Compound	Space group	System	measured	Method	Remark	Result
tetragonal AlMgRh₂	P4/mmm, tetragonal	Rh_Mg (q = 0), 32-atom cell	-	r²SCAN	-	mean outward displacement of first-shell atoms from the defect site -0.019 Å; maximum host-atom displacement 0.028 Å
trigonal AgAl₂Au₂La	P-3m1, trigonal	-	-	HSE06	-	D(E) averaged from about 0.2 eV below to about 0.2 eV above EF 0.417 states/eV per atom
trigonal Al₃As₄B₃Sb₂	P3m1, trigonal	P_As (site 2 of 4), 1 in 12	-	PBEsol	-	substitutional energy -0.01 eV
trigonal AlGa₃NP₃	P3m1, trigonal	Al_Ga (q = 0) (next to 3 N and 1 P), 32-atom cell, from the pure elements	-	HSE06	doubtful: it includes the strain energy of another functional's geometry	formation enthalpy -1.14 eV
BeZnTe2	Cm	-	-	PBEsol	without LO-TO splitting	top zone-centre optical mode 470 cm⁻¹
monoclinic Ga₃In₃S₂Te₄	Cm, monoclinic	2D sheet, 1 layer	-	HSE06+D3	-	mean NN distance 2.582 Å; vertical distance between the top and bottom atoms 5.989 Å; lattice parameter along the a axis 4.005 Å; unit-cell edge length b 23.58 Å
hexagonal Si₂W	P6₂22, hexagonal	Al_Si, 1 in 18	Si2W (hexagonal, P6222): band gap 0.4 eV (film, thermal gap from intrinsic region above 800 K, metastable phase, sheet resistivity vs temperature)	HSE06	-	calculated maximum gap around the Fermi energy 0.243 eV; calculated energy of the lowest unoccupied state relative to the highest occupied state 0.000 eV
YRhGe	Pnma	(110) surface, 9.1 Å film	-	HSE06	doubtful: the cells may differ in a second way, such as a distortion that only some of them made, so their differences needn't come from the stated change	D(E) averaged from about 0.2 eV below to about 0.2 eV above EF 0.474 states/eV per atom